Simulation summary

GdCoSi [P4/nmm], (001) surface / DFT (r2SCAN) / E_ad of O using r²SCAN -1.955 eV
AgCuAl2Se4 [I-42m, tetragonal] / DFT (r2SCAN) / formation energy from the elements -0.71 eV per atom